{"formula": "Sn₇GaLi", "sg": "P4̄3m", "xc": "r2SCAN+rVV10", "mean atomic volume [Å^3/atom]": 30.1}
{"formula": "Be₂W₂C₃", "sg": "P6₃/mmc", "xc": "r2SCAN", "G-modulus [GPa]": 283.6}
{"formula": "Au₅Ti₃Sr", "sg": "Imma", "xc": "r2SCAN", "enthalpy of formation [eV atom⁻¹]": -0.53}
{"formula": "Co₃ScGe₃", "sg": "Pnma", "xc": "r2SCAN", "total magnetic moment per atom [Bohr magnetons per atom]": 0.00}
{"formula": "Zn₂SiO₄ (zinc silicate)", "sg": "P4₁22", "xc": "r2SCAN", "G-modulus [GPa]": 91, "Young's modulus E [GPa]": 237}
{"formula": "ZnF2", "sg": "Pbcn", "case": "(110) surface", "xc": "r2SCAN+rVV10", "specific surface energy [J m-2]": 0.77}
{"formula": "NbSi", "sg": "Cmcm", "xc": "r2SCAN", "mean atomic volume [Å^3/atom]": 15.3}
{"formula": "SnSiF", "sg": "P1̄", "xc": "r2SCAN+rVV10", "enthalpy of formation [eV atom⁻¹]": -1.33}